PBE+D3 predicts that the (110) surface of AlN in F-43m (9.3 Å film) has a computed bandgap of 2.68 eV. Experiment gives bulk AlN (zincblende, F-43m) a band gap of 5.34 eV.
r2SCAN+rVV10 gives La2Ni8AlGa in P-6m2 a computed bandgap of 0.00 eV.
PBE+U predicts that BaSrZrTiO6 in F-43m has a computed bandgap of 2.63 eV.
HSE06@PBE predicts that a (11-20)-oriented surface of cadmium metagermanate (CdGeO3) in R-3c (slab thickness = 5.3 Å) has a computed bandgap of 2.73 eV.
r2SCAN predicts that the MoSi2-type Ti2Zn(001) surface in I4/mmm (slab thickness = 10.7 Å) has a computed bandgap of 0.00 eV.
PBEsol predicts that thortveitite-type indium pyrosilicate has a computed bandgap of 2.93 eV.
rev-vdW-DF2 predicts that a two-dimensional structure of P-aurous bromide (2L) has a computed bandgap of 1.53 eV.
WC gives scandium orthotantalate (ScTaO4) in I-4m2 a computed bandgap of 2.63 eV.